Simulation summary

HISS predicts that ordered In0.5Ga0.25Al0.25Te (space group C2, No. 5) has an electron effective mass m* of 0.33 m_0.
DFT-PBEsol gives ordered Sc0.25In0.5Al0.25N (space group R3m, No. 160) an electron effective mass m* of 0.38 m_0.
HISS predicts that a two-dimensional structure of SnSSe (space group C2/c, No. 15) (3-layer slab) (remark: doubtful) has an electron effective mass m* of 0.33 m_0.
DFT-PBEsol predicts that BaAl2Se2Te2 (space group Cccm, No. 66) has an electron effective mass m* of 0.39 m_0.
r2SCAN+D3(BJ) predicts that ordered Hf0.5Zr0.5Cl4 (space group P2, No. 3) (remark: doubtful) has an electron effective mass m* of 6.00 m_0.
r2SCAN+SOC predicts that ordered Mg0.5Hg0.5S (space group Pna2_1, No. 33) has an electron effective mass m* of 0.22 m_0.
DFT-PBEsol gives ordered Sr0.5Ca0.5Y2O4 (space group F-43m, No. 216) an electron effective mass m* of 0.44 m_0.
HSE06+D3(BJ) predicts that a two-dimensional structure of ordered Hf0.75Ti0.25S0.75Se1.25 (space group Pm, No. 6) (1 ML) has an electron effective mass m* of 0.40 m_0.